Within r2SCAN+rVV10, AgCu3 (space group #139) is found to have a volume of 12.8 Å³ per atom.
InZnCuBa (space group #160) was studied in RPA@r2SCAN, where its formation energy equals -0.21 eV per atom.
Within DFT-LDA, BaSrPb (space group F-43m) is found to have a longitudinal speed of sound in a polycrystal of 2.718 km/s, a transverse speed of sound in a polycrystal of 1.433 km/s and an elastic Debye temperature of 135.2 K.
PdKRbBr4 (space group #47) was studied in AM05, where its volume equals 36.2 Å³ per atom.
KFrI2 (space group #166) (+1.5% (0001) biaxial strain) was studied in DFT (PBEsol), where its theoretical smallest direct gap equals 3.527 eV.
Within DFT (PBEsol), ordered BaGe1.5Sn0.5 (space group #25) is found to have a lowest optical phonon at the zone centre (negative if imaginary) of -28.78 cm⁻¹.
B2 cobalt aluminide (space group #221) (+2% (111) biaxial strain) was studied in MS-PBEl, where its density of states within about 0.2 eV of the Fermi level equals 0.440 states/eV per atom, its mean Fermi velocity equals 2.736 10⁵ m/s, its energy relative to the unstrained cell equals 12.22 meV/atom and its mean in-plane stress, positive in tension equals 8.415 GPa.
Within DFT (PBEsol), SnInAuZr (space group #47) (remark: without LO-TO splitting) is found to have a highest zone-center phonon frequency of 201 cm⁻¹.